Computed values

- SrAg<sub>2</sub>Al<sub>5</sub> in Immm, Cd substitutional on Ag, 1 in 8: HSE06 hybrid DFT density of states within about 0.4 eV of the Fermi level 0.260 states/eV per atom